{"formula": "Sr2LaY2Se4I2", "sg": "P3m1", "xc": "r2SCAN+rVV10, from the optical spectrum", "plasma frequency ω_p of the free electrons [eV]": 2.92}
{"formula": "Ba6Nb4O18Sn", "sg": "R-3m", "xc": "r2SCAN", "density ρ [g/cc]": 6.39, "energy above the convex hull of competing phases [meV per atom]": -5, "E_coh [eV per atom]": 6.27}
{"formula": "HfIr2", "sg": "Fm-3m", "xc": "r2SCAN", "magnetic moment per atom [μB per atom]": 0.00}
{"formula": "LaOPt", "sg": "Cmcm", "xc": "LDA", "magnetic moment per atom [μB per atom]": 0.00}